Compound & Case & Method & Remark & Result \\
\hline
otherwise H-passivated Si(001)-2×1 surface with rebonded SB steps & reaction P(SiH3)3(g) → P(SiH3)2* + SiH3* (dissociative adsorption) at two neighbouring rebonded atoms at a step's foot (bare Si and bare Si), 4.73 nm² cell & r2SCAN+rVV10 & not checked against measurements & adsorption energy before reaction (negative if bound) -1.52 eV; reaction energy (from the separated reactants to the product) -2.87 eV \\
amorphous SiO2 with 4.1 OH per nm² & reaction O-H* + Si(nPr)(OMe)3 → O-Si(nPr)(OMe)2* + MeOH (first ligand exchange), 1.45 nm² cell & HSE06-D3(BJ)//r2SCAN+rVV10 & not checked against measurements; one patch of a glass that a learned potential made & adsorption energy before reaction (negative if bound) -1.55 eV; reaction energy (from the separated reactants to the separated products) -1.03 eV; reaction energy (from the separated reactants to the adsorbed products, before desorption) -1.54 eV; desorption energy of the gaseous product 0.50 eV \\
otherwise H-passivated Si(001)-2×1 surface & reaction PH3(g) → PH2* + H* (dissociative adsorption; PH2 goes to the Si atom and H to the Ge atom) at the two atoms of one dimer (bare Si and bare Ge), 2.36 nm² cell & HSE06-D3(BJ)//r2SCAN+rVV10 & not checked against measurements & adsorption energy before reaction (negative if bound) -1.30 eV; reaction energy (from the separated reactants to the product) -2.19 eV \\